Formula & System & Theory & Remark & Preferred charge state in the p-type limit (Fermi level at the GaAs VBM) [e] & Lowest-energy charge state with the Fermi level at the GaAs CBM [e] \\
\hline
As vacancy close to the GaAs(110)/HfO2 interface & 0.9 Å into the GaAs from interface 1, the upper (110) face of GaAs against HfO2, site bonded to 3 Ga + 1 Hf & HSE06 & one site in one model; shallow levels aren't counted; includes a wider rearrangement of the stack; the defect moves or rebonds away from this site & 1 & -3 \\
a regular As-As bond with added H near the interface of Al2O3 on As-terminated GaAs(001) & 1.0 Å into the GaAs from interface 1, the upper As-terminated (001) face of GaAs against Al2O3 & r2SCAN & one site in one model; shallow levels aren't counted; includes a wider rearrangement of the stack & 1 & -1 \\